Relaxed structures from a DFT study of P on B's site at the As core of the 90° Shockley partial in BAs (F-43m)

They can include metastable forms and reference structures, such as a clean host or a free molecule. Learned potentials proposed many of the starting structures, and made any amorphous part.

The defect in the dipole's cell (As288B287P, charge -2), relaxed in r2SCAN:
576
Lattice="16.5858 -16.6472 0.0114 18.557 16.6472 -0.0169 0 0 13.5337" pbc="T T T"
As 17.358 -14.21 0.033
B 13.461 -13.512 0.022
B 19.261 -13.496 0.031
As 13.31 -11.443 0.012
As 19.166 -11.425 0.022
B 15.258 -10.736 0.023
B 21.078 -10.704 0.015
As 9.279 -8.68 0.012
As 15.214 -8.655 0.017
As 21.043 -8.653 0.012
B 17.169 -7.964 0.018
As 17.181 -5.889 0.018
As 22.977 -5.929 0.003
B 24.915 -5.29 0.015
B 7.257 -5.175 0.011
B 13.264 -5.178 0.013
B 19.141 -5.202 0.015
As 24.941 -3.263 0.012
As 30.627 -3.176 0.015
As 7.194 -3.081 0.007
As 13.341 -3.089 0.015
As 19.22 -3.129 0.018
B 26.855 -2.592 0.005
B 3.224 -2.433 0.032
B 15.353 -2.416 0.017
B 21.184 -2.449 0.01
As 21.365 -0.376 0.004
As 32.364 -0.383 0.014
As 15.568 -0.339 0.033
B 17.552 0.349 0.021
B 30.405 0.253 0.004
As 17.782 2.423 0.017
As 6.502 2.489 0.011
As 12.063 2.557 0.027
B 19.771 3.114 0.014
B 13.997 3.185 0.012
As 14.074 5.236 0.007
As 19.882 5.19 0.011
B 16.017 5.912 0.008
B 21.866 5.871 0.009
As 16.049 7.974 0.007
As 21.901 7.957 0.007
B 23.872 8.648 0.004
B 12.193 8.652 0
B 17.992 8.665 0.006
As 12.18 10.692 0.002
As 17.976 10.735 0.006
As 23.859 10.746 0.003
B 14.097 11.409 0.002
B 19.916 11.431 0.007
As 19.846 13.506 0.01
B 15.947 14.18 0.003
As 3.016 -0.34 0.081
B 1.028 0.35 0.055
B 6.753 0.393 0.083
B 11.602 0.573 0.302
B 9.953 0.568 0.998
As 9.331 2.544 1.53
As 10.305 -3.008 1.595
B 7.37 5.974 1.646
As 14.452 -14.229 1.721
B 16.366 -13.502 1.723
As 16.255 -11.43 1.715
As 22.05 -11.394 1.698
B 12.296 -10.785 1.711
B 18.186 -10.73 1.712
As 12.244 -8.665 1.702
As 18.145 -8.659 1.709
As 23.937 -8.642 1.68
B 8.286 -7.971 1.707
B 14.224 -7.969 1.711
B 20.082 -7.962 1.705
B 25.88 -7.991 1.694
As 25.876 -5.961 1.699
As 14.232 -5.874 1.712
As 20.094 -5.899 1.706
As 8.29 -5.843 1.698
B 27.805 -5.282 1.703
B 16.214 -5.194 1.712
B 22.039 -5.223 1.699
B 10.281 -5.129 1.653
As 22.102 -3.16 1.703
As 27.799 -3.242 1.704
As 4.25 -3.107 1.724
As 16.292 -3.113 1.717
B 24.05 -2.511 1.703
B 29.684 -2.474 1.707
B 6.205 -2.368 1.735
B 12.385 -2.355 1.688
B 18.28 -2.428 1.713
As 18.464 -0.352 1.722
As 24.164 -0.433 1.705
As 29.406 -0.402 1.709
B 26.174 0.212 1.703
B 20.457 0.331 1.713
B 33.262 0.332 1.712
B 14.687 0.367 1.733
As 26.419 2.22 1.701
As 14.894 2.445 1.706
As 20.719 2.403 1.706
As 3.659 2.453 1.716
P 28.825 2.819 1.703
B 16.854 3.13 1.708
B 22.755 3.07 1.704
B 5.531 3.197 1.695
B 11.18 3.312 1.687
As 16.959 5.203 1.701
As 22.843 5.159 1.7
As 28.833 5.223 1.696
As 11.206 5.316 1.692
B 24.848 5.824 1.698
B 13.142 5.946 1.695
B 18.922 5.893 1.701
As 24.872 7.945 1.695
As 13.158 7.984 1.694
As 18.962 7.969 1.699
B 15.088 8.671 1.696
B 20.922 8.661 1.698
As 15.067 10.729 1.696
As 20.91 10.744 1.699
B 16.994 11.424 1.697
B 22.866 11.452 1.698
As 16.924 13.49 1.697
B 18.839 14.196 1.7
As 18.643 16.288 1.71
As 12.726 -0.282 1.772
B 3.987 0.373 1.782
As 6.048 -0.267 1.877
As 9.848 -0.237 3.032
B 9.406 -2.301 3.295
B 8.357 3.282 3.253
As 8.337 5.304 3.315
As 17.357 -14.209 3.418
B 13.462 -13.514 3.417
B 19.261 -13.491 3.416
As 13.311 -11.445 3.412
As 19.165 -11.425 3.405
B 15.259 -10.738 3.405
B 21.082 -10.716 3.396
As 9.277 -8.68 3.401
As 15.215 -8.658 3.403
As 21.045 -8.66 3.394
B 11.253 -7.958 3.392
B 17.17 -7.966 3.4
B 22.974 -7.972 3.379
As 17.184 -5.891 3.401
As 22.977 -5.93 3.389
As 11.258 -5.837 3.373
B 24.915 -5.292 3.386
B 13.253 -5.162 3.404
B 19.142 -5.201 3.398
B 7.309 -5.116 3.401
As 24.94 -3.264 3.394
As 30.629 -3.174 3.399
As 13.307 -3.065 3.413
As 19.223 -3.129 3.401
As 7.301 -2.978 3.397
B 26.855 -2.592 3.403
B 3.205 -2.437 3.408
B 15.335 -2.408 3.412
B 21.187 -2.449 3.4
As 21.369 -0.376 3.415
As 32.367 -0.382 3.411
As 2.988 -0.343 3.426
B 23.35 0.272 3.439
B 30.407 0.252 3.414
B 1.014 0.35 3.411
B 11.789 0.397 3.447
B 17.538 0.352 3.425
As 23.665 2.339 3.436
As 17.782 2.425 3.402
As 12.026 2.485 3.375
As 6.48 2.558 3.4
B 13.973 3.148 3.394
B 19.773 3.116 3.398
As 25.826 5.112 3.41
As 14.062 5.216 3.387
As 19.884 5.194 3.392
B 27.825 5.832 3.416
B 16.009 5.9 3.391
B 21.871 5.877 3.391
B 10.255 5.976 3.376
As 10.255 8.001 3.382
As 16.043 7.966 3.388
As 21.909 7.968 3.388
B 12.195 8.658 3.383
B 17.988 8.659 3.39
B 23.888 8.666 3.387
As 12.182 10.696 3.383
As 17.971 10.731 3.389
As 23.887 10.779 3.385
B 14.099 11.411 3.389
B 19.91 11.427 3.39
As 19.835 13.502 3.391
B 15.95 14.181 3.393
As 26.662 -0.581 3.504
As 15.538 -0.332 3.451
B 25.755 2.992 3.465
As 30.15 2.298 3.559
B 6.936 0.562 3.701
B 8.577 0.559 4.409
As 9.195 2.525 4.931
As 10.292 -3.009 5.045
B 7.377 5.959 5.032
As 14.448 -14.231 5.128
B 16.366 -13.506 5.113
As 16.251 -11.433 5.102
As 22.046 -11.387 5.096
B 12.292 -10.753 5.096
B 18.184 -10.732 5.097
As 12.258 -8.659 5.085
As 18.142 -8.662 5.094
As 23.939 -8.648 5.065
B 8.284 -7.975 5.096
B 14.226 -7.961 5.091
B 20.08 -7.967 5.087
B 25.875 -7.981 5.08
As 25.869 -5.952 5.085
As 8.29 -5.85 5.089
As 14.239 -5.874 5.09
As 20.091 -5.905 5.089
B 27.805 -5.295 5.087
B 16.218 -5.194 5.092
B 22.032 -5.23 5.083
B 10.274 -5.131 5.071
As 27.788 -3.266 5.089
As 22.095 -3.175 5.09
As 4.23 -3.125 5.091
As 16.301 -3.117 5.094
B 24.036 -2.555 5.091
B 29.658 -2.506 5.096
B 6.163 -2.372 5.088
B 18.285 -2.427 5.093
B 12.336 -2.349 5.127
As 24.314 -0.533 5.107
As 18.475 -0.352 5.101
As 29.494 -0.424 5.111
B 20.446 0.338 5.095
B 27.553 0.286 5.088
B 33.282 0.334 5.107
B 3.86 0.368 5.131
As 26.994 2.316 5.088
As 14.878 2.443 5.096
As 20.706 2.409 5.095
As 3.653 2.459 5.098
B 16.849 3.125 5.091
B 22.717 3.088 5.104
B 28.967 3.08 5.12
B 5.533 3.215 5.097
B 11.131 3.183 5.062
As 11.178 5.243 5.063
As 16.957 5.201 5.085
As 22.836 5.17 5.087
As 28.891 5.162 5.089
B 24.839 5.845 5.088
B 13.121 5.913 5.076
B 18.922 5.889 5.085
As 13.145 7.965 5.075
As 18.96 7.965 5.082
As 24.867 7.954 5.08
B 15.082 8.657 5.077
B 20.921 8.655 5.082
As 15.066 10.716 5.077
As 20.905 10.737 5.08
B 16.993 11.422 5.081
B 22.858 11.439 5.078
As 16.927 13.492 5.086
B 18.846 14.198 5.087
As 18.669 16.292 5.1
As 5.81 -0.288 5.179
As 12.492 -0.258 5.248
B 14.568 0.373 5.155
As 8.683 -0.267 6.411
B 9.138 -2.331 6.67
As 26.659 -0.581 6.682
B 8.354 3.261 6.664
As 8.328 5.289 6.719
As 17.358 -14.21 6.807
B 19.262 -13.496 6.801
As 13.297 -11.452 6.792
As 19.166 -11.425 6.79
B 15.248 -10.74 6.792
B 21.077 -10.704 6.783
As 9.282 -8.692 6.785
As 15.209 -8.658 6.786
As 21.043 -8.653 6.78
B 11.256 -7.97 6.772
B 17.166 -7.965 6.785
B 22.973 -7.97 6.761
As 11.271 -5.861 6.755
As 17.181 -5.889 6.786
As 22.977 -5.929 6.771
B 24.915 -5.292 6.784
B 7.257 -5.175 6.78
B 13.263 -5.178 6.781
B 19.141 -5.201 6.782
As 24.942 -3.265 6.784
As 30.632 -3.193 6.783
As 7.194 -3.081 6.774
As 13.34 -3.089 6.782
As 19.221 -3.127 6.786
B 26.856 -2.595 6.774
B 3.223 -2.432 6.799
B 15.352 -2.415 6.784
B 21.185 -2.443 6.78
As 21.364 -0.369 6.778
As 32.338 -0.373 6.789
As 3.015 -0.34 6.849
As 15.566 -0.339 6.799
B 17.549 0.35 6.787
B 23.338 0.28 6.754
B 30.37 0.273 6.819
B 1.027 0.351 6.825
As 23.71 2.342 6.758
As 30.007 2.349 6.812
As 17.781 2.424 6.786
As 6.503 2.489 6.778
As 12.063 2.557 6.794
B 25.818 2.987 6.753
B 19.768 3.115 6.787
B 31.949 3.118 6.79
B 13.996 3.185 6.779
As 25.842 5.107 6.758
As 14.073 5.237 6.773
As 19.882 5.191 6.779
B 27.838 5.829 6.772
B 16.016 5.913 6.774
B 21.867 5.872 6.78
B 10.253 5.956 6.751
As 10.254 7.987 6.755
As 16.048 7.975 6.772
As 21.901 7.957 6.776
B 23.873 8.648 6.774
B 12.192 8.651 6.766
B 17.992 8.665 6.773
As 12.18 10.689 6.768
As 17.975 10.735 6.773
As 23.86 10.745 6.771
B 14.1 11.4 6.765
B 19.915 11.432 6.774
As 19.845 13.507 6.779
B 15.941 14.185 6.771
B 6.753 0.393 6.85
B 11.602 0.573 7.069
B 9.953 0.567 7.765
As 9.331 2.544 8.297
As 23.936 -8.644 8.447
B 10.28 -5.129 8.419
As 10.305 -3.009 8.361
B 7.37 5.973 8.413
As 14.43 -14.224 8.488
B 16.352 -13.503 8.49
As 16.25 -11.431 8.482
As 22.05 -11.395 8.464
B 12.261 -10.79 8.478
B 18.183 -10.73 8.479
As 12.241 -8.679 8.469
As 18.144 -8.659 8.476
B 8.289 -7.972 8.474
B 14.215 -7.971 8.478
B 20.082 -7.96 8.472
B 25.879 -7.996 8.461
As 25.876 -5.968 8.466
As 14.231 -5.877 8.479
As 20.096 -5.896 8.473
As 8.291 -5.845 8.465
B 27.801 -5.289 8.47
B 16.212 -5.194 8.479
B 22.041 -5.217 8.465
As 27.802 -3.253 8.471
As 4.25 -3.107 8.491
As 16.291 -3.114 8.484
As 22.11 -3.15 8.47
B 24.06 -2.494 8.47
B 29.697 -2.511 8.474
B 6.205 -2.368 8.502
B 12.385 -2.354 8.455
B 18.278 -2.426 8.48
As 29.397 -0.472 8.477
As 18.459 -0.35 8.489
As 24.194 -0.404 8.472
As 12.725 -0.282 8.539
B 20.447 0.335 8.48
B 26.225 0.257 8.47
B 33.254 0.336 8.479
B 3.987 0.373 8.549
B 14.686 0.367 8.5
As 26.747 2.28 8.469
As 14.892 2.445 8.473
As 20.726 2.405 8.473
As 3.661 2.453 8.483
B 28.871 2.959 8.469
B 16.851 3.131 8.475
B 22.77 3.069 8.471
B 5.532 3.197 8.461
B 11.18 3.311 8.454
As 28.835 5.098 8.463
As 16.958 5.204 8.468
As 22.851 5.158 8.467
As 11.206 5.315 8.459
B 24.856 5.821 8.465
B 13.142 5.946 8.462
B 18.921 5.894 8.468
As 24.876 7.943 8.461
As 13.157 7.983 8.461
As 18.961 7.969 8.466
B 15.088 8.669 8.463
B 20.921 8.662 8.465
As 15.068 10.724 8.463
As 20.91 10.744 8.466
B 16.993 11.426 8.464
B 22.865 11.452 8.465
As 16.92 13.493 8.464
B 18.836 14.198 8.467
As 18.635 16.29 8.477
As 6.049 -0.267 8.643
As 9.848 -0.237 9.799
B 8.357 3.281 10.02
B 22.974 -7.972 10.145
As 11.258 -5.839 10.139
B 9.406 -2.301 10.062
B 30.373 0.273 10.133
As 30.007 2.349 10.128
As 12.026 2.485 10.143
B 31.949 3.117 10.149
As 8.337 5.303 10.082
B 10.255 5.975 10.143
As 10.255 7.999 10.149
As 17.357 -14.209 10.177
B 19.262 -13.491 10.18
As 13.298 -11.454 10.166
As 19.165 -11.425 10.17
B 15.249 -10.742 10.17
B 21.081 -10.717 10.163
As 9.281 -8.692 10.162
As 15.211 -8.662 10.167
As 21.045 -8.66 10.16
B 11.251 -7.959 10.154
B 17.167 -7.967 10.167
As 17.183 -5.891 10.166
As 22.977 -5.93 10.154
B 24.915 -5.294 10.15
B 13.251 -5.162 10.17
B 19.142 -5.2 10.165
B 7.309 -5.116 10.166
As 24.942 -3.266 10.156
As 30.634 -3.191 10.165
As 13.307 -3.065 10.18
As 19.224 -3.127 10.166
As 7.301 -2.978 10.164
B 26.856 -2.596 10.168
B 3.204 -2.436 10.175
B 15.334 -2.408 10.179
B 21.187 -2.443 10.164
As 21.368 -0.369 10.174
As 32.342 -0.372 10.171
As 2.987 -0.343 10.192
As 15.537 -0.332 10.218
B 23.342 0.28 10.192
B 1.014 0.351 10.175
B 11.789 0.397 10.214
B 17.535 0.352 10.192
As 23.711 2.342 10.182
As 17.781 2.426 10.167
As 6.48 2.558 10.167
B 25.818 2.987 10.183
B 13.972 3.148 10.162
B 19.77 3.117 10.158
As 25.843 5.107 10.171
As 14.061 5.216 10.154
As 19.884 5.194 10.158
B 27.838 5.829 10.152
B 16.008 5.9 10.159
B 21.872 5.878 10.154
As 16.042 7.967 10.156
As 21.91 7.968 10.154
B 12.194 8.657 10.151
B 17.987 8.66 10.157
B 23.888 8.666 10.15
As 12.182 10.693 10.151
As 17.97 10.731 10.156
As 23.887 10.779 10.151
B 14.102 11.402 10.16
B 19.909 11.428 10.156
As 19.834 13.502 10.157
B 15.944 14.186 10.159
As 26.662 -0.582 10.259
B 6.936 0.562 10.468
B 8.577 0.559 11.176
As 9.195 2.525 11.699
As 12.258 -8.659 11.846
As 23.939 -8.648 11.832
B 8.284 -7.975 11.85
B 25.875 -7.981 11.847
B 22.032 -5.23 11.848
B 10.274 -5.131 11.836
As 10.292 -3.009 11.812
As 24.315 -0.534 11.838
As 29.495 -0.424 11.838
As 26.993 2.316 11.849
B 22.717 3.088 11.836
B 28.967 3.08 11.817
B 11.131 3.183 11.83
As 11.178 5.243 11.83
As 22.835 5.17 11.847
As 28.89 5.163 11.836
B 24.838 5.845 11.84
B 13.121 5.913 11.844
B 7.377 5.959 11.799
As 13.145 7.965 11.843
As 18.96 7.965 11.848
As 24.867 7.954 11.843
B 15.082 8.657 11.848
B 20.921 8.655 11.847
As 15.066 10.716 11.848
As 20.905 10.737 11.846
B 16.993 11.422 11.848
B 22.858 11.439 11.843
As 16.927 13.492 11.847
As 14.448 -14.231 11.851
B 16.366 -13.506 11.868
As 16.251 -11.433 11.863
As 22.046 -11.387 11.862
B 12.291 -10.752 11.854
B 18.184 -10.732 11.863
As 18.142 -8.662 11.859
B 14.226 -7.961 11.856
B 20.08 -7.967 11.853
As 25.869 -5.952 11.851
As 8.29 -5.85 11.854
As 14.239 -5.874 11.855
As 20.091 -5.905 11.854
B 27.805 -5.295 11.854
B 16.218 -5.194 11.858
As 27.788 -3.266 11.854
As 22.095 -3.175 11.852
As 4.23 -3.125 11.857
As 16.301 -3.117 11.86
B 24.036 -2.555 11.85
B 29.659 -2.506 11.851
B 6.163 -2.372 11.854
B 18.285 -2.427 11.858
B 12.336 -2.349 11.893
As 18.475 -0.352 11.867
As 5.81 -0.288 11.946
B 20.446 0.338 11.857
B 27.553 0.286 11.854
B 33.283 0.334 11.859
B 3.86 0.368 11.897
B 14.568 0.373 11.922
As 14.878 2.443 11.863
As 20.705 2.409 11.85
As 3.653 2.459 11.863
B 16.849 3.125 11.857
B 5.533 3.215 11.863
As 16.957 5.201 11.852
B 18.922 5.889 11.85
B 18.846 14.198 11.853
As 18.669 16.292 11.862
As 12.492 -0.258 12.016
As 8.682 -0.267 13.178
B 9.138 -2.331 13.436
As 26.66 -0.581 13.436
As 30.148 2.299 13.382
B 8.353 3.261 13.432
B 11.258 -7.97 13.535
B 22.974 -7.969 13.527
As 11.272 -5.858 13.521
B 23.347 0.271 13.506
As 23.664 2.339 13.505
B 25.754 2.993 13.471
As 25.825 5.113 13.52
As 8.328 5.29 13.486
B 27.824 5.833 13.508
B 10.253 5.957 13.518
As 10.254 7.989 13.523
